{"formula": "Mo2 O8 W1", "sg": "No. 12", "xc": "HSE06", "remark": "doubtful: it includes the strain energy of another functional's geometry", "formation energy [eV per atom]": -1.91}
{"formula": "Al5 Cu1 Fe1 La1", "sg": "No. 44", "xc": "r2SCAN", "formation energy [eV per atom]": -0.34}
{"formula": "Ga13 P2", "sg": "No. 166", "xc": "SCAN", "remark": "doubtful: it includes the strain energy of another functional's geometry", "formation energy [eV per atom]": 0.06}
{"formula": "ordered Hf0.5Ti0.5Ir3", "sg": "No. 225", "xc": "r2SCAN", "formation energy [eV per atom]": -0.82}
{"formula": "MgAg2F12", "sg": "P-4m2", "xc": "rev-vdW-DF2", "formation energy [eV per atom]": -1.22}
{"formula": "Ir1 O4 Ta1", "sg": "No. 31", "xc": "r2SCAN", "formation energy [eV per atom]": -1.99}
{"formula": "WAu3", "sg": "P63/mmc", "xc": "WC", "remark": "doubtful: it includes the strain energy of another functional's geometry", "formation energy [eV per atom]": 0.52}
{"formula": "ordered Ba3Mo0.5W1.5O9", "sg": "No. 146", "xc": "MS0", "remark": "doubtful: it includes the strain energy of another functional's geometry", "formation energy [eV per atom]": -2.78}
{"formula": "Zr4S2Se5Te", "sg": "P3m1", "xc": "MS-B86bl", "remark": "doubtful: it includes the strain energy of another functional's geometry", "formation energy [eV per atom]": -1.33}
{"formula": "S2 Se4 Ta2 Ti1", "sg": "No. 156", "xc": "TM", "remark": "doubtful: it includes the strain energy of another functional's geometry", "formation energy [eV per atom]": -0.98}
{"formula": "B1 H5 Zn1", "sg": "No. 15", "xc": "RPA@r2SCAN", "formation energy [eV per atom]": 0.06}
{"formula": "Al1 Pt1 Rh3", "sg": "No. 44", "xc": "HSE06", "formation energy [eV per atom]": -0.50}
{"formula": "Ga4BSbAs4", "sg": "Imm2", "xc": "r2SCAN", "formation energy [eV per atom]": -0.22}
{"formula": "As2 B1 In3 P2", "sg": "No. 35", "xc": "HSE06", "formation energy [eV per atom]": -0.12}
{"formula": "ordered PbSnAs0.5Sb1.5", "sg": "No. 12", "xc": "PET-OMAD-S (machine-learned potential)", "formation energy [eV per atom]": 0.01}
{"formula": "Rb2NaZnF6", "sg": "Fm-3m", "xc": "PBEsol", "formation energy [eV per atom]": -2.41}
{"formula": "F2 Fe1 S6", "sg": "No. 2", "case": "FM ordering", "xc": "r2SCAN+rVV10", "formation energy [eV per atom]": -0.72}
{"formula": "Cl6 Sn1 Zn1", "sg": "No. 147", "xc": "PBEsol", "formation energy [eV per atom]": -0.97}
{"formula": "Se6 Sn3 Te2 Zr1", "sg": "No. 156", "xc": "LDA", "remark": "doubtful: it includes the strain energy of another functional's geometry", "formation energy [eV per atom]": -0.52}
{"formula": "Ir3Rh3Al2", "sg": "Pmmm", "xc": "optB88-vdW", "remark": "doubtful: it includes the strain energy of another functional's geometry", "formation energy [eV per atom]": -0.41}
{"formula": "BaSr2Hg4", "sg": "Immm", "xc": "HSE06", "formation energy [eV per atom]": -0.54}
{"formula": "Ge4 Ti3 Zr2", "sg": "No. 14", "xc": "OFR2", "remark": "doubtful: it includes the strain energy of another functional's geometry", "formation energy [eV per atom]": -0.87}
{"formula": "Cl6 Fe1 K1 La1", "sg": "No. 149", "xc": "PBEsol", "formation energy [eV per atom]": -1.72}
{"formula": "Hf1 S4 Se2 Zr2", "sg": "No. 164", "xc": "rev-vdW-DF2", "formation energy [eV per atom]": -1.60}